Task: estimate the rev-vdW-DF2 result for the band of the wag of GeH2 bonded to two Si (mixed with the twist of GeH2 bonded to two Si; 2 modes per cell) at the reacting site before the step H* + H* → H2(g) (with one atom from each of two neighbouring top atoms that aren't dimerised (GeH-H and GeH-H); each site atom also has an outer H) on Si(001)-(2×1):H surface (2.4 nm² per periodic cell) (remark: not checked against measurements).
Answer: surface-normal component of the infrared intensity per cell 0.0 km/mol

Task: estimate the rev-vdW-DF2 result for the band of the symmetric Si-O stretch of O bonded to two Si (mixed with the skeletal bend at Si bonded to C and three O; motion of the slab's own bonds; one mode per cell) at the reacting site after the step O-H* + Si(nPr)(OMe)3 → O-Si(nPr)(OMe)2* + MeOH on hydroxylated α-cristobalite SiO2(101) (single silanols, 4.9 OH/nm²) (1.6 nm² per periodic cell) (remark: not checked against measurements; the product may have lower forms; less sure, as it couples to atoms that were held).
Answer: surface-normal component of the infrared intensity per cell 2.9 km/mol